| crystal | space group | functional | atomic volume [Å³ per atom] |
|---|---|---|---|
| InB3As4 | P-43m, cubic | GFN1-xTB (tight binding) | 16.4 |